an extra O atom in amorphous Cu50Zr50, in one cell, at the highest saddle of the easiest endless path, with nearby atoms Zr 1.98, Zr 2.03, Zr 2.05 Å away by DFT-r2SCAN (remark: a learned potential made the glass) -> imaginary frequency of O with host atoms frozen, lowest of three modes 221 1/cm, middle of the three O normal-mode frequencies in a rigid host 508 1/cm, oxygen vibrational wavenumber in the fixed host (highest of three modes) 553 1/cm